Calculated properties

[DFT (r2SCAN)] BaZn2Si2O7 (space group Cmcm): centre of the most intense infrared absorption band = 981 1/cm, infrared intensity IIR of the strongest IR-active phonon = 1501 km/mol, total infrared absorption intensity = 7119 km/mol, wavenumber of the highest-lying longitudinal polar phonon = 1064 1/cm
[DFT (r2SCAN)] monoclinic Ca₂Ag₃AsO₆ (space group C2/m, no. 12): centre of the most intense infrared absorption band = 543 1/cm, infrared intensity IIR of the strongest IR-active phonon = 2546 km/mol, total infrared absorption intensity = 7032 km/mol, wavenumber of the highest-lying longitudinal polar phonon = 682 1/cm
[DFT (r2SCAN)] O3-NaRhO2 (space group R-3m): centre of the most intense infrared absorption band = 510 1/cm, infrared intensity IIR of the strongest IR-active phonon = 1491 km/mol, total infrared absorption intensity = 1806 km/mol, wavenumber of the highest-lying longitudinal polar phonon = 621 1/cm
[DFT (r2SCAN)] tetragonal AgScCr₂O₈ (space group I4̄m2, no. 119): centre of the most intense infrared absorption band = 848 1/cm, infrared intensity IIR of the strongest IR-active phonon = 4677 km/mol, total infrared absorption intensity = 10297 km/mol, wavenumber of the highest-lying longitudinal polar phonon = 967 1/cm
[DFT (r2SCAN)] YNb3(PO4)6 (space group R3): centre of the most intense infrared absorption band = 918 1/cm, infrared intensity IIR of the strongest IR-active phonon = 10665 km/mol, total infrared absorption intensity = 52818 km/mol, wavenumber of the highest-lying longitudinal polar phonon = 1285 1/cm
[r²SCAN+rVV10 and r²SCAN] monoclinic Rb₂Ba₃Cu₂Sb₂S₁₀ (space group C2/m, no. 12): centre of the most intense infrared absorption band = 316 1/cm, infrared intensity IIR of the strongest IR-active phonon = 649 km/mol, total infrared absorption intensity = 3791 km/mol, wavenumber of the highest-lying longitudinal polar phonon = 414 1/cm
[r²SCAN+rVV10 and r²SCAN] TeO2 (space group C2/c): centre of the most intense infrared absorption band = 342 1/cm, infrared intensity IIR of the strongest IR-active phonon = 1110 km/mol, total infrared absorption intensity = 2498 km/mol, wavenumber of the highest-lying longitudinal polar phonon = 722 1/cm
[r²SCAN and HSE06] monoclinic K₃Gd(BH₄)₆ (space group P2₁/c, no. 14): centre of the most intense infrared absorption band = 2304 1/cm, infrared intensity IIR of the strongest IR-active phonon = 879 km/mol, total infrared absorption intensity = 12589 km/mol, wavenumber of the highest-lying longitudinal polar phonon = 2502 1/cm
[r²SCAN+U and HSE06] monoclinic Ca₂TaWO₆ (space group P2₁/c, no. 14): centre of the most intense infrared absorption band = 554 1/cm, infrared intensity IIR of the strongest IR-active phonon = 1658 km/mol, total infrared absorption intensity = 11268 km/mol, wavenumber of the highest-lying longitudinal polar phonon = 717 1/cm
[DFT (r2SCAN)] ZnSnP2 (space group P-4m2): centre of the most intense infrared absorption band = 313 1/cm, infrared intensity IIR of the strongest IR-active phonon = 527 km/mol, total infrared absorption intensity = 1167 km/mol, wavenumber of the highest-lying longitudinal polar phonon = 352 1/cm
[DFT (r2SCAN)] cubic Ba₂AlNbO₆ (space group Fm3̄m, no. 225): centre of the most intense infrared absorption band = 269 1/cm, infrared intensity IIR of the strongest IR-active phonon = 10432 km/mol, total infrared absorption intensity = 12100 km/mol, wavenumber of the highest-lying longitudinal polar phonon = 675 1/cm
[r²SCAN+rVV10 and r²SCAN] HgZn2Se3 (space group Cc): centre of the most intense infrared absorption band = 199 1/cm, infrared intensity IIR of the strongest IR-active phonon = 141 km/mol, total infrared absorption intensity = 1099 km/mol, wavenumber of the highest-lying longitudinal polar phonon = 241 1/cm
[r²SCAN+U and HSE06] tetragonal La₂CoTi₃O₁₀ (space group I4̄m2, no. 119): centre of the most intense infrared absorption band = 236 1/cm, infrared intensity IIR of the strongest IR-active phonon = 5829 km/mol, total infrared absorption intensity = 24946 km/mol, wavenumber of the highest-lying longitudinal polar phonon = 841 1/cm
[DFT (r2SCAN)] tetragonal LaBiCu₂O₂S₂ (space group P4mm, no. 99): centre of the most intense infrared absorption band = 287 1/cm, infrared intensity IIR of the strongest IR-active phonon = 2434 km/mol, total infrared absorption intensity = 6386 km/mol, wavenumber of the highest-lying longitudinal polar phonon = 532 1/cm
[DFT (r2SCAN)] monoclinic Lu₂Mo₄O₁₅ (space group P2₁/c, no. 14): centre of the most intense infrared absorption band = 846 1/cm, infrared intensity IIR of the strongest IR-active phonon = 2548 km/mol, total infrared absorption intensity = 17950 km/mol, wavenumber of the highest-lying longitudinal polar phonon = 1000 1/cm
[r²SCAN+U and HSE06] triclinic Na₂CoSi₄O₁₀ (space group P1̄, no. 2): centre of the most intense infrared absorption band = 955 1/cm, infrared intensity IIR of the strongest IR-active phonon = 1581 km/mol, total infrared absorption intensity = 10762 km/mol, wavenumber of the highest-lying longitudinal polar phonon = 1186 1/cm